We ran LDA on tetragonal Al1 Ca2 O6 Ta1 [P4/mmm] (fixed Pb2AlTaO6 cell) and found that its nearest-neighbor distance averaged over all atoms is 2.053 Å and its average nearest-neighbor distance at the 12-coordinate Ca site is 2.776 Å. We ran MACE-MPA-0 (machine-learned potential) on orthorhombic Co5 Fe1 Mn1 Pt1 [Pmmm] (remark: without LO-TO splitting) and found that its highest-frequency Γ mode without LO–TO splitting is 252 cm^-1. When trigonal C5 Pb1 Si4 [P3m1] is calculated with PET-OMAD-S (machine-learned potential), the C44 is 98.61 GPa. When MnNi2Si [Fm-3m] is calculated with LDA, the net magnetic moment μ is 0.94 μ_B/atom. When monoclinic F8 Mn1 Ni3 [P2/m] (under biaxial strain of -2.4% in the (001) plane) is calculated with GGA-PBEsol, the net magnetic moment μ is 0.25 μ_B/atom. When rhombohedral Ga1 In1 O4 Zn1 [R3m] (ε = -1.5% along [11-20], all other strain components zero) is calculated with GGA-PBEsol, the calculated E_g^dir is 1.170 eV. Experimentally, unstrained Ga1 In1 O4 Zn1 (R-3m) has a band gap of 3.5 eV (single crystal). We ran GGA-PBE on a sheet of Cu1 O1 and found that its mean density of states in a window of roughly ±0.4 eV centred on E_F is 0.453 states/eV per atom. When cubic Ga1 Nb6 Pb1 [Pm-3] is calculated with MACE-MPA-0 (machine-learned potential), the cell volume per atom is 18.4 Å3/atom. We ran GGA-PBEsol on triclinic Pb5 S4 Se2 Sn1 [P1] (under biaxial strain of +0.5% in the (001) plane) (remark: doubtful: the k-mesh, or the interpolation on it, may be too coarse) and found that its shortest Se–neighbor distance in the first coordination shell is 2.991 Å and its distance from Se to its farthest first-shell neighbor is 3.068 Å. We ran GGA-PBEsol on monoclinic Cl6 Cs1 Ge2 Rb1 [Pm] and found that its first-shell ⟨d⟩ at the Cl site is 2.753 Å. We ran GGA-PBE on WNbSe4 [P-6m2] and found that its mean density of states in a window of roughly ±0.2 eV centred on E_F is 0.462 states/eV per atom. We ran GGA-PBE on orthorhombic Cu3 Ni3 Sn2 [Pmm2] (external pressure of 6 GPa) and found that its mean density of states in a window of roughly ±0.2 eV centred on E_F is 0.510 states/eV per atom. When monoclinic C1 Ge1 Si2 [Cm] ([010] axis strained uniaxially by +2%) is calculated with GGA-PBEsol, the lattice constant a is 12.49 Å, the lattice constant b is 3.520 Å, the unit-cell edge length c is 6.076 Å, the mass density is 3.857 g cm⁻³, the nearest-neighbor distance averaged over all atoms is 2.040 Å and the shortest C–neighbor distance in the first coordination shell is 1.896 Å. We ran r²SCAN on cubic Ga3 N4 Y1 [Pm-3m] and found that its Hill-averaged shear modulus G_H is 119.2 GPa, its isotropic Young's modulus in the Voigt–Reuss–Hill (VRH) scheme is 295.9 GPa, its C11 is 294.7 GPa, its C12 is 138.4 GPa and its C44 is 158.1 GPa. We ran optB88-vdW on tetragonal O6 Sr2 Ti1 Zr1 [I4/m] (under biaxial strain of -3% in the (110) plane) and found that its calculated E_g^dir is 2.793 eV. We ran HSE on a sheet of Cr1 P1 Se4 (+6% equibiaxial in-plane strain) and found that its highest spin moment of any atom is 3.222 Bohr magnetons. When a sheet of S1 Se1 Sn1 (-1.2% equibiaxial in-plane strain) is calculated with PBE+D3(BJ), the energy difference ΔE with respect to the unstrained lattice is 3.639 meV per atom and the mean normal membrane stress (tension positive) is -1.054 N/m. We ran MACE-MPA-0 (machine-learned potential) on tetragonal Co2 Gd1 Ge1 Si1 [I4mm] and found that its Hill-averaged shear modulus G_H is 74.86 GPa, its isotropic Young's modulus in the Voigt–Reuss–Hill (VRH) scheme is 188.2 GPa, its C11 is 217.4 GPa, its C12 is 74.53 GPa, its C13 is 96.10 GPa and its C33 is 193.1 GPa. We ran LDA on orthorhombic Fe1 Mn1 Ni1 Pt1 [Pmmm] (applied [100]–[010] shear of +2.25%) and found that its net magnetic moment μ is 0.00 μ_B/atom. We ran PET-MAD-S 1.6 (machine-learned potential) on a sheet of Mo1 S2 (+1.5% equibiaxial in-plane strain) and found that its energy difference ΔE with respect to the unstrained lattice is 6.946 meV per atom and its mean normal membrane stress (tension positive) is 2.415 N/m. When hcp Ru [P6_3/mmc] (under biaxial strain of +2.25% in the (0001) plane) is calculated with EAM (force field) (remark: without LO-TO splitting), the highest-frequency Γ mode without LO–TO splitting is 340 cm^-1. We ran r²SCAN on a sheet of SnSe2 and found that its valence band maximum below the vacuum level is 6.36 eV. When tetragonal Pt1 Y2 Zn1 [P4/mmm] is calculated with GGA-PBE, the Debye temperature from elastic wave velocities is 249.5 K. We ran GFN1-xTB (tight binding) on CuAu-ordered Al0.5Ga0.5As [P-4m2] (under biaxial strain of +3% in the (110) plane) and found that its cell volume per atom is 23.4 Å3/atom.